{"formula": "amorphous ZrSiO4", "case": "reaction Zr-O + NH3 → Zr-NH2 + H-O of one molecule with one Zr-O bond, at one 2.24 Å bond picked as typical, with the attacked Zr bonded to 6 O, and the leaving O to 1 Si and 2 Zr at angles of 106° and 129° to the bond", "xc": "r2SCAN on r2SCAN+rVV10 geometries", "remark": "not checked against measurements; a learned potential made the glass; other bonds change too; the search is unsure in glasses with a metal", "initial-state energy (molecule next to the bond) referenced to the free gas and the bare glass [eV]": -0.89}
{"formula": "1T-PtSe2-monolayer-supported Sn3 cluster", "case": "adsorption only, no surface reaction", "xc": "r2SCAN+rVV10", "remark": "this method missed its lab check", "energy difference between heaped or upright and flat-lying structures (former minus latter) [eV]": 0.40}
{"formula": "zinc blende ZnTe", "case": "K incorporated on the Zn sublattice, with the pure elements as reservoirs", "xc": "r2SCAN+rVV10 with HSE06 band edges", "remark": "not converged with the cell's size; not checked against measurements", "midgap formation energy [eV]": 0.62, "most stable charge state with the Fermi level at midgap [e]": -1}
{"formula": "gaseous Ti(NEtMe)3", "case": "name: tris(ethylmethylamido)titanium", "xc": "binary-encounter-Bethe (BEB) theory on G0W0 levels//ωB97X-D3(BJ)", "remark": "not checked against measurements", "total electron-impact ionization cross section at 50 eV [Å²]": 38.2, "total electron-impact ionization cross section at 70 eV [Å²]": 40.1, "total electron-impact ionization cross section at 100 eV [Å²]": 38.9, "total electron-impact ionization cross section at 200 eV [Å²]": 30.8, "total electron-impact ionization cross section at 500 eV [Å²]": 18.0, "total electron-impact ionization cross section at 1000 eV [Å²]": 10.9}
{"formula": "titanium carbide", "sg": "Fm-3m", "case": "vacancy-assisted Sn migration, C-site substitutional–vacancy pair, vacancy also on the C site", "xc": "optB86b-vdW on r2SCAN geometries", "remark": "not checked against measurements; activation energies built on it missed their lab check", "E_m (3D) [eV]": 2.88, "highest saddle-point energy for solute jumps, relative to the most stable solute–vacancy pair [eV]": 1.58}
{"formula": "Cu(CH3C(O)CHC(CH2)O)(P(CH3)3) adsorbed on Al/Cu-terminated θ-CuAl2(101)", "xc": "optB88-vdW//rev-vdW-DF2", "remark": "the same calculation in rev-vdW-DF2 missed its lab check; some starts fell apart, so it may be short-lived", "formation energy (reference states: Cu(s), CH4(g), H2O(g), PH3(g), H2(g)) [eV]": 4.07}
{"formula": "TiSi2(131) surface step CH3CH(CH3)OH(ad) → CH3CH(CH3)O(ad) + H(ad) (Strukturbericht C54, Si/Ti-terminated, cell edges a < b < c)", "xc": "rev-vdW-DF2", "remark": "this method missed its lab check", "activation energy (E_a) relative to the adsorbed reactant state [eV]": 0.49, "apparent activation energy relative to the gas-phase reactant [eV]": -0.99}
{"formula": "reaction SiH3N(CH3)2* → SiH2N(CH3)2* + H* on Si-terminated PtSi(011) (axes b < a < c) precovered with 3.8 N(CH3)2 per nm²", "case": "surface cell area 1.58 nm²", "xc": "harmonic transition-state theory on rev-vdW-DF2", "remark": "this method missed its lab check on clean surfaces' barriers; any barrier to entering the layer is left out; may be too fast, as any rise to the separated fragments isn't counted", "log10 of the probability of reaction per impinging gas molecule at 300 °C, provided the layer does not block it": -5.7}